rev-vdW-DF2 on r2SCAN+rVV10 geometries gives Cs single atom on free-standing 1H-phase MoS₂ monolayer with one Nb dopant occupying one Mo site (remark: not checked against measurements) an activation energy for penetration of the sheet from the site where it lands of 14.90 eV.
rev-vdW-DF2 on r2SCAN+rVV10 geometries gives Pb single atom on free-standing 1L 1H-MoS₂ with three S column vacancies about one ring (remark: not checked against measurements; leaving the opening costs more) an activation energy for penetration of the sheet from the site where it lands of 2.91 eV.